## 4H-SiC, interstitial Li atom (Li_i), 4H phase, in the +1 charge state
GGA-PBEsol results
on-site force constant of Li along the softest direction: 14.1 eV/Å²
intermediate principal value of the onsite force-constant tensor Φ_ii of the lithium atom: 14.1 eV/Å²
maximum principal value of the onsite force-constant tensor Φ_ii of the lithium atom: 14.2 eV/Å²

## zinc-blende GeSi in F-43m, interstitial Li, ordered model, charge +1
HSE06 hybrid DFT results
Li self-force constant (same in all directions): 3.5 eV/Å²

## zinc-blende AlAs in F-43m, Li on Al's site, charge -2
r2SCAN meta-GGA results
Li self-force constant (same in all directions): 4.2 eV/Å²

## beta-Ga2O3, Li-on-Ga substitution (LiGa), charge state q = -2, on a Ga lattice site with tetrahedral coordination
r2SCAN meta-GGA results
on-site force constant of Li along the softest direction: 5.3 eV/Å²
intermediate principal value of the onsite force-constant tensor Φ_ii of the lithium atom: 6.0 eV/Å²
maximum principal value of the onsite force-constant tensor Φ_ii of the lithium atom: 8.0 eV/Å²

## wurtzite GaN in P63mc, interstitial Li, charge +1
HSE06 hybrid DFT results
on-site force constant of Li along the softest direction: 5.8 eV/Å²
intermediate principal value of the onsite force-constant tensor Φ_ii of the lithium atom: 8.8 eV/Å²
maximum principal value of the onsite force-constant tensor Φ_ii of the lithium atom: 8.8 eV/Å²

## wurtzite ZnO in P6_3mc, interstitial Li atom (Li_i), q = +1
r2SCAN meta-GGA results
on-site force constant of Li along the softest direction: 4.2 eV/Å²
intermediate principal value of the onsite force-constant tensor Φ_ii of the lithium atom: 6.6 eV/Å²
maximum principal value of the onsite force-constant tensor Φ_ii of the lithium atom: 6.6 eV/Å²

## zinc-blende InP in F-43m, Li on In's site, charge -2
r2SCAN meta-GGA results
Li self-force constant (same in all directions): 3.7 eV/Å²

## monoclinic HfO2 in P21/c, interstitial Li, charge +1
r2SCAN meta-GGA results
on-site force constant of Li along the softest direction: 1.8 eV/Å²
intermediate principal value of the onsite force-constant tensor Φ_ii of the lithium atom: 7.0 eV/Å²
maximum principal value of the onsite force-constant tensor Φ_ii of the lithium atom: 13.5 eV/Å²

## cubic In2O3, Li-on-In substitution (LiIn), -2 charge state, on the C2 indium site
HSE06 hybrid DFT results
remark: rough, as an atom is too loosely held to be harmonic
on-site force constant of Li along the softest direction: 1.4 eV/Å²
intermediate principal value of the onsite force-constant tensor Φ_ii of the lithium atom: 2.2 eV/Å²
maximum principal value of the onsite force-constant tensor Φ_ii of the lithium atom: 2.7 eV/Å²